RPBE//rev-vdW-DF2 run on MoF6* on N(CH3)2-precovered Si-terminated t-MoSi2(112) (3.2 N(CH3)2 per nm²), 1.24 nm² surface supercell (remark: the same calculation in rev-vdW-DF2 missed its lab check on clean surfaces) finished: E_ads (negative if bound) = -1.50 eV